DFT results

compound; symmetry; case; theory; remark; E_form [eV]
tantalum tungsten selenide (TaW3Se8); Pmm2, no. 25; neutral missing W atom (v_W) (site 3 of 3), 24-atom cell, from the pure elements; optB88-vdW; doubtful: it includes the strain energy of another functional's geometry; 3.03
ordered HgS0.5Se0.5; P3m1, no. 156; neutral missing Se atom (v_Se), 36-atom cell, from the pure elements; PET-MAD-S 1.6 (machine-learned potential); -; 1.93
L12 FePd3; -; neutral missing Fe atom (v_Fe), 32-atom cell, Pd-rich; DFT (r2SCAN); doubtful: it includes the strain energy of another functional's geometry; 0.82
beta-LAH; -; neutral missing Li atom (v_Li), 60-atom cell, from the pure elements; PET-OMat-S (machine-learned potential); -; 1.81
CdZnSn2O6; R3; neutral Cd vacancy, 40-atom cell, from the pure elements; DFT-PBEsol; -; 5.67
SnCdPAs; R3m, no. 160; neutral missing Cd atom (v_Cd), 28-atom cell, from the pure elements; MACE-MPA-0 (machine-learned potential); -; 1.21
face-centered cubic gold; -; neutral O interstitial defect (O_i), 27-atom cell, from the pure elements; SevenNet-l3i5 (machine-learned potential); -; 0.76
Na2FBr; R-3m; neutral Na vacancy, 52-atom cell, from the pure elements; PET-OMat-S (machine-learned potential); -; 2.32